First-principles data

Q: What does rev-vdW-DF2 give for an adlayer of CH3O on Al-terminated D023-ZrAl3(110) (1.47 nm² surface supercell) (remark: not checked against measurements)?
A: The coverage-dependent average formation energy per adsorbate, θ = 0.7 nm⁻², relative to CH4, H2O and H2 in the gas phase is -0.66 eV, the coverage-dependent average formation energy per adsorbate, θ = 2.7 nm⁻², relative to CH4, H2O and H2 in the gas phase is -0.59 eV, the coverage-dependent average formation energy per adsorbate, θ = 4.1 nm⁻², relative to CH4, H2O and H2 in the gas phase is -0.48 eV and the coverage-dependent average formation energy per adsorbate, θ = 5.4 nm⁻², relative to CH4, H2O and H2 in the gas phase is -0.39 eV.

Q: What does RPBE//rev-vdW-DF2 give for an adlayer of atomic Cu on Al/Cu-terminated θ-CuAl2(101) (1.41 nm² cell) (remark: not checked against measurements; the surface itself rearranges; lies above a mixture of thinner and denser layers in rev-vdW-DF2)?
A: The integral formation energy per adsorbate at 4.3 nm⁻², Cu(s) reference is -0.13 eV.

Task: estimate the rev-vdW-DF2 result for an adlayer of atomic Al on Al/Cu-terminated η2-CuAl(001) (axes b < c < a) (1.23 nm² surface supercell) (remark: not checked against measurements).
Answer: integral formation energy per adsorbate at 12.2 nm⁻², Al(s) reference -0.01 eV, integral formation energy per adsorbate at 14.6 nm⁻², Al(s) reference 0.00 eV and integral formation energy per adsorbate at 17.0 nm⁻², Al(s) reference 0.04 eV